First-principles data

| compound | space group | system | theory | remark | result |
|---|---|---|---|---|---|
| CaRuRhC2 | I-4m2 | (100) surface, 14.8 Å film | PBEsol | - | surface energy σ 1.63 J/m^2 |
| Hf2N2Se | Immm | (010) surface, 12.3 Å film | PBEsol | - | calculated band gap E_g 2.06 eV |
| Cs2LiSb (cesium lithium antimonide) | #63 | (010) slab, 17.5 Å thick | HSE06 | - | calculated band gap E_g 0.76 eV |
| hexagonal Pd2Ge | P-62m | Al substituting for Pd (4-fold site), 16.7% Al | PBEsol | - | density of electronic states g(E) within roughly 0.4 eV on either side of the Fermi level 0.409 states/eV per atom |
| Ni-Au-Ag-In compound Ni6AuAg3In2 | #156 | Au(i)⁰, 36-atom simulation cell, with respect to the elemental phases | PET-OMat-S (machine-learned potential) | - | ΔE_f -0.54 eV |
| Ta-Nb-Cu-Al compound TaNbCu3Al3 | #99 | - | AM05 | - | density of electronic states g(E) within roughly 0.4 eV on either side of the Fermi level 0.556 states/eV per atom |
| Ta-Ni compound TaNi3 | #223 | v(Ta)⁰, 32-atom simulation cell | PBEsol | - | density of electronic states g(E) within roughly 0.4 eV on either side of the Fermi level 0.951 states/eV per atom |
| delafossite CoPdO2 | - | Hf(Pd), 1 of 7 replaced | r2SCAN+SOC | - | density of electronic states g(E) within roughly 0.4 eV on either side of the Fermi level 0.209 states/eV per atom |
| TcSi | P213 | Al substituting for Si, 1 in 16 | HSE06 | - | density of electronic states g(E) within roughly 0.4 eV on either side of the Fermi level 0.489 states/eV per atom |
| Ca-Pt-Ga-Sn compound Ca3PtGa3Sn2 | #157 | In(Sn), 1 of 6 replaced | PBEsol | - | density of electronic states g(E) within roughly 0.4 eV on either side of the Fermi level 0.411 states/eV per atom |
| Y5GaGe3 (yttrium gallium germanide) | #8 | - | MACE-MPA-0 (machine-learned potential) | - | polycrystalline shear modulus in the Voigt-Reuss-Hill approximation 45.79 GPa; Hill Young's modulus E_H 111.6 GPa; highest Gamma-point phonon wavenumber of the calculated cell 187.4 1/cm; enthalpy of mixing ΔH_mix from the C2/m end members Y5Ga4 and Y5Ge4 -21.88 meV atom⁻¹; VRH Poisson's ratio 0.219; polycrystalline longitudinal elastic wave velocity v_l 4.769 km s⁻¹ |
| LiH3NI | #4 | v(H)⁰ (site 1 of 3), 24-atom simulation cell | PBE0 | - | calculated occupied-unoccupied gap 3.348 eV; net spin magnetisation per cell 1 μ_B |
| Ba-Mg-Al compound BaMg6Al2 | #123 | Au(Mg) (14-fold site), with 8.33% gold | PBEsol | - | density of electronic states g(E) within roughly 0.4 eV on either side of the Fermi level 0.460 states/eV per atom |
| Ru7Co | P-6m2 | Fe substituting for Ru (site 4 of 4), 14.3% Fe | r2SCAN | - | density of electronic states g(E) within roughly 0.4 eV on either side of the Fermi level 0.864 states/eV per atom; spin polarization near the Fermi level -13.70 %; net spin magnetisation per cell 4.411 μ_B; maximum local spin moment 3.010 μ_B |
| AlTiBrCl5 | #1 | - | PBEsol+DMFT | - | long-time d-shell moment in the paramagnet (maximum over sites) 0.996 μ_B; largest instantaneous d-shell magnetic moment 1.397 μ_B |
| Ag-Zn compound AgZn4 | #71 | (110) slab, 9.2 Å thick | PBEsol | doubtful: the cells may differ in a second way, such as a distortion that only some of them made, so their differences needn't come from the stated change | surface energy σ 0.63 J/m^2 |
| InCaClBr2 | #63 | v(Br)⁰, 30-atom simulation cell | r2SCAN+rVV10 | - | calculated largest gap near E_F 2.086 eV; calculated occupied-unoccupied gap 0.745 eV |
| Au3TaS4 (gold tantalum sulfide) | #215 | - | PBEsol | - | volume per atom 25.2 Å³/atom |
| Ba-Ga-Al compound BaGa3Al4 | #123 | La(Ba), 1 of 4 replaced | PBEsol | - | density of electronic states g(E) within roughly 0.4 eV on either side of the Fermi level 0.299 states/eV per atom |
| AgFe2GaTe4 (silver iron gallium telluride) | #121 | Li(Fe), 1 of 8 replaced | HSE06 | doubtful: the k-mesh, or the interpolation on it, may be too coarse | net spin magnetisation per cell 3.001 μ_B |
| Heusler CuNi2Sb | - | Cu(Ni)⁰, 32-atom simulation cell, with respect to the elemental phases | r2SCAN | - | ΔE_f 0.54 eV |
| CsKPdH4 | I-4m2 | Ba substituting for Cs, 1 in 4 | r2SCAN | - | substitution energy -0.73 eV |
| Hg2Zn3S5 (mercury zinc sulfide) | #44 | - | r2SCAN | - | volume per atom 21.9 Å³/atom |
| actinium oxybromide | #129 | - | RS-DDH | - | calculated band gap E_g 6.17 eV |